First-principles data

Within r²SCAN+D3(BJ)-ATM, Br3 Cl1 Cs2 F2 Se1 (Fmm2, orthorhombic) is found to have a conduction-band effective mass of 0.67 m_e.
Hf1 Pt8 (I4/mmm, tetragonal) was studied in DFT-PBEsol, where its elastic constant C33 equals 361.6 GPa, its elastic constant C44 equals 124.0 GPa, its ν_VRH equals 0.339, its longitudinal wave velocity of the polycrystalline aggregate equals 4.385 km s⁻¹, its shear sound speed (polycrystalline) equals 2.163 km s⁻¹ and its Debye temperature from elastic wave velocities equals 290.8 K.